Mn-doped β-Ga2O3 (C2/m, 8.33% of Ga sites substituted, 3.2×10²¹ cm⁻³) (periodic supercell, dopant charge state q = 0, site next to 6 O, undoped r2SCAN cell parameters, site point group m, SOC not included) was studied in TASK on r²SCAN geometries (remark: not checked against measurements; another form is close in energy, and other methods may prefer it), where its mean energy of the minority-spin Mn d level in the conduction band above the valence band edge equals 5.56 eV, its E_min − E_VBM of the minority-spin Mn d level in the conduction band equals 4.98 eV, its E_top(Mn d, minority spin, in CB) − E_VBM equals 6.87 eV, its occupation of the minority-spin Mn d state in the CB equals 0.0 % and its share on Mn of the minority-spin Mn d level in the conduction band equals 83 %.